Calculated properties

According to DD-PBE0 on HSE06 geometries, Mg at the Al position next to Mg at the Al position in AlN (charge -1, spin 1/2, about Cs symmetry, nucleus: Al with 4 N at 1.85 to 1.90 Å, 2.95 Å from the atom with the most spin) (remark: the isotropic part lacks core polarization) has an isotropic ²⁷Al hyperfine coupling a of 3.36 MHz and an axial ²⁷Al hyperfine coupling b (A∥ = a + 2b) of 0.38 MHz.

According to r²SCAN on HSE06 geometries, Ga at the Al position next to C at the Al position in corundum (Al2O3) (charge +2, spin 1/2, about C1 symmetry, nucleus: Al with 6 O at 1.86 to 2.02 Å, 2.02 Å from the atom with the most spin) (remark: the isotropic part lacks core polarization) has an isotropic ²⁷Al hyperfine coupling a of -10.4 MHz and an axial ²⁷Al hyperfine coupling b (A∥ = a + 2b) of 0.69 MHz.